Computed values

According to DFT-r2SCAN, the (11-21) surface of MgZr5Ru6 in P-3m1 has a surface energy of 2.4 J/m2.

According to r2SCAN+rVV10, a (001) slab of La4BiTe7 in P-4m2 has a surface energy of 0.5 J/m2.

According to DFT-r2SCAN, a (311) slab of BaLaRh4 in F-43m has a surface energy of 1.3 J/m2.

According to DFT-PBEsol, the (10-11) surface of Zr5Te6 in P-3m1 has a surface energy of 0.8 J/m2.

According to DFT-r2SCAN, a (310) slab of A15 Zr3Au has a surface energy of 1.9 J/m2.

According to DFT-r2SCAN, a (201) slab of Ag3Au2 in P-1 has a surface energy of 0.9 J/m2.

At the r2SCAN+rVV10 level, a (10-17) slab of ScInTe2 in R-3m shows a surface energy of 0.4 J/m2.

At the DFT-r2SCAN level, a (10-12) slab of AlGe in P6_3/mmc shows a surface energy of 0.1 J/m2.